Calculated properties

- Ti2PdPtSi4 (space group Pm): PBEsol mean distance from the Pt site to its 9 nearest neighbours 2.586 Å